Simulation summary

| compound | space group | functional | result |
|---|---|---|---|
| Y8Pt3Te4S | R-3m | r2SCAN+rVV10 | electrons per atom (filled shells, Te 5p) 4.6; band centre from the Fermi level (filled shells, Te 5p) -3.67 eV; electrons per atom (filled shells, S 3p) 4.8; band centre from the Fermi level (filled shells, S 3p) -4.88 eV |
| Ta₂PdGa₃ | P6₃/mmc | DFT (r2SCAN) | electrons per atom (filled shells, Ga 4p) 2.3; band centre from the Fermi level (filled shells, Ga 4p) -4.40 eV |
| La₄Au₂N | I4/mmm | DFT (r2SCAN) | electrons per atom (filled shells, La 5d) 2.0; band centre from the Fermi level (filled shells, La 5d) -1.82 eV; electrons per atom (filled shells, La 4f) 0.2; band centre from the Fermi level (filled shells, La 4f) -2.13 eV; electrons per atom (filled shells, Au 5d) 9.5; band centre from the Fermi level (filled shells, Au 5d) -4.78 eV |
| YAuSnS3 | Pnma | DFT (r2SCAN) | electrons per atom (filled shells, S 3p) 4.7; band centre from the valence band top (filled shells, S 3p) -3.04 eV |
| CoCuZnGa | P4mm | DFT (r2SCAN) | electrons per atom (filled shells, Co 3d) 8.0; band centre from the Fermi level (filled shells, Co 3d) -1.95 eV; electrons per atom (filled shells, Cu 3d) 9.7; band centre from the Fermi level (filled shells, Cu 3d) -3.74 eV; electrons per atom (filled shells, Zn 3d) 10; band centre from the Fermi level (filled shells, Zn 3d) -7.65 eV |
| Fe₅Ir | P4/mmm | DFT (r2SCAN) | electrons per atom (filled shells, Fe 3d) 6.7; band centre from the Fermi level (filled shells, Fe 3d) -2.60 eV; electrons per atom (filled shells, Ir 5d) 8.1; band centre from the Fermi level (filled shells, Ir 5d) -3.26 eV |
| Rb₃Mo₁₀O₃₀ | C2/m | r2SCAN+U | electrons per atom (filled shells, Rb 4p) 6.0; band centre from the Fermi level (filled shells, Rb 4p) -10.49 eV; electrons per atom (filled shells, Mo 4d) 3.4; band centre from the Fermi level (filled shells, Mo 4d) -6.13 eV; electrons per atom (filled shells, O 2p) 4.7; band centre from the Fermi level (filled shells, O 2p) -4.72 eV |
| MgIn2S4 | R-3m | r2SCAN+rVV10 | electrons per atom (filled shells, In 5s) 0.9; band centre from the valence band top (filled shells, In 5s) -6.47 eV; electrons per atom (filled shells, In 5p) 1.5; electrons per atom (filled shells, S 3p) 4.8; band centre from the valence band top (filled shells, S 3p) -2.26 eV |
| C₁₆H₂₀MnN₆O₈ | P1̄ | r2SCAN+rVV10 | electrons per atom (filled shells, N 2p) 3.3; band centre from the valence band top (filled shells, N 2p) -5.67 eV; electrons per atom (filled shells, H 1s) 0.5; band centre from the valence band top (filled shells, H 1s) -7.28 eV |
| LaPuNBr3 | C2/m | r2SCAN+rVV10 | electrons per atom (filled shells, La 5d) 1.4; band centre from the valence band top (filled shells, La 5d) -3.56 eV; electrons per atom (filled shells, La 4f) 0.2; band centre from the valence band top (filled shells, La 4f) -2.72 eV; electrons per atom (filled shells, Pu 6d) 1.5; band centre from the valence band top (filled shells, Pu 6d) -3.56 eV |
| Cs₂ZnPdCl₆ | I4/mmm | r2SCAN+rVV10 | electrons per atom (filled shells, Cs 5p) 6.0; band centre from the valence band top (filled shells, Cs 5p) -6.86 eV; electrons per atom (filled shells, Zn 3d) 10; band centre from the valence band top (filled shells, Zn 3d) -6.50 eV; electrons per atom (filled shells, Pd 4d) 8.8; band centre from the valence band top (filled shells, Pd 4d) -1.67 eV |
| Ba₂Rh₃AgBi₄ | P4̄m2 | r2SCAN+rVV10 | electrons per atom (filled shells, Bi 6s) 1.8; band centre from the Fermi level (filled shells, Bi 6s) -11.16 eV; electrons per atom (filled shells, Bi 6p) 3.6; band centre from the Fermi level (filled shells, Bi 6p) -2.97 eV |
| C₃H₃AgN₂ | Pbca | r2SCAN+rVV10 | electrons per atom (filled shells, Ag 4d) 9.7; band centre from the valence band top (filled shells, Ag 4d) -3.07 eV; electrons per atom (filled shells, C 2p) 2.9; band centre from the valence band top (filled shells, C 2p) -4.99 eV; electrons per atom (filled shells, N 2p) 3.4; band centre from the valence band top (filled shells, N 2p) -4.78 eV |
| Y₃NiSn₃ | C2/m | DFT (r2SCAN) | electrons per atom (filled shells, Y 4d) 2.1; band centre from the Fermi level (filled shells, Y 4d) -1.93 eV; electrons per atom (filled shells, Ni 3d) 8.9; band centre from the Fermi level (filled shells, Ni 3d) -1.70 eV; electrons per atom (filled shells, Sn 5s) 1.3; band centre from the Fermi level (filled shells, Sn 5s) -7.70 eV |
| C₁₂H₁₀O₄PbS₂ | C2/c | r2SCAN+rVV10 | electrons per atom (filled shells, Pb 6s) 1.9; band centre from the valence band top (filled shells, Pb 6s) -6.25 eV; electrons per atom (filled shells, Pb 6p) 1.2; band centre from the valence band top (filled shells, Pb 6p) -3.08 eV; electrons per atom (filled shells, H 1s) 0.6; band centre from the valence band top (filled shells, H 1s) -6.09 eV |
| SrCaCuSe₃ | Cmcm | r2SCAN+rVV10 | electrons per atom (filled shells, Cu 3d) 9.7; band centre from the Fermi level (filled shells, Cu 3d) -2.23 eV; electrons per atom (filled shells, Se 4p) 5.1; band centre from the Fermi level (filled shells, Se 4p) -2.03 eV |